We ran PBEsol on Ag2NiSn in F-43m (-0.5% uniaxial strain along [001]) and found that its calculated density is 10.17 g/cm³, its mean NN distance is 2.752 Å, its d_min(Sn–first shell) is 2.752 Å, its longest Sn bond length in the first coordination shell is 2.752 Å and its average Poisson strain is 0.234 %.